{"compound": "NiCo7Ru4", "space_group": "P3m1", "system": "Cu at the Ru position (site 3 of 4), 6.25% Cu substitution", "method": "N12", "mean density of states in a window of roughly ±0.4 eV centred on EF [states/eV per atom]": 1.300, "DOS spin polarization near EF [%]": -21.93, "net spin magnetic moment per cell [μB]": 38.54, "largest on-site spin moment [μB]": 1.638}
{"compound": "BaLaAl2Ge2", "space_group": "P-3m1", "system": "Ga substituting for Al, 1 in 8", "method": "vdW-DF-cx", "mean density of states in a window of roughly ±0.4 eV centred on EF [states/eV per atom]": 0.433}
{"compound": "Mo2NbTaP4", "space_group": "P3m1", "system": "Cl at the P position (site 3 of 8), 12.5% Cl substitution", "method": "PBEsol+SOC", "mean density of states in a window of roughly ±0.4 eV centred on EF [states/eV per atom]": 0.479}
{"compound": "SrPd2Zn", "space_group": "C2/m", "system": "neutral Zn interstitial, 36-atom cell", "method": "HSE06", "mean density of states in a window of roughly ±0.4 eV centred on EF [states/eV per atom]": 0.279}
{"compound": "CuPtBa", "space_group": "P-6m2", "system": "Au at the Pt position, 1 out of 8", "method": "r2SCAN", "mean density of states in a window of roughly ±0.4 eV centred on EF [states/eV per atom]": 0.385}
{"compound": "Bi2Te3-type indium(III) telluride", "method": "rev-vdW-DF2", "mean density of states in a window of roughly ±0.4 eV centred on EF [states/eV per atom]": 0.382}
{"compound": "TiMn4Sn", "space_group": "F-43m", "system": "neutral Ti-on-Mn antisite, 24-atom cell", "method": "r2SCAN", "remark": "doubtful", "mean density of states in a window of roughly ±0.4 eV centred on EF [states/eV per atom]": 0.942, "DOS spin polarization near EF [%]": 27.13, "net spin magnetic moment per cell [μB]": 14.2, "largest on-site spin moment [μB]": 1.740}
{"compound": "Rh3Zr2Si", "space_group": "R-3m", "system": "As at the Si position, 1 out of 4", "method": "HSE06", "mean density of states in a window of roughly ±0.4 eV centred on EF [states/eV per atom]": 0.467}
{"compound": "Ta2Zr", "space_group": "Fd-3m", "system": "neutral Ta on the Zr site, 24-atom supercell", "method": "PBEsol", "mean density of states in a window of roughly ±0.4 eV centred on EF [states/eV per atom]": 1.657}
{"compound": "Ta4C2SiGe", "space_group": "P-6m2", "system": "neutral C monovacancy, 32-atom supercell", "method": "PBEsol", "mean density of states in a window of roughly ±0.4 eV centred on EF [states/eV per atom]": 0.402}
{"compound": "WTaS3Se", "space_group": "Pm", "system": "Cl at the S position (site 6 of 6), 1 out of 12", "method": "optB88-vdW", "remark": "doubtful: the cells may differ in a second way, such as a distortion that only some of them made, so their differences needn't come from the stated change", "mean density of states in a window of roughly ±0.4 eV centred on EF [states/eV per atom]": 0.365}
{"compound": "4Hb-tantalum disulfide", "system": "Nb at the Ta position (site 1 of 2), 1 out of 12", "method": "r2SCAN", "mean density of states in a window of roughly ±0.4 eV centred on EF [states/eV per atom]": 0.514}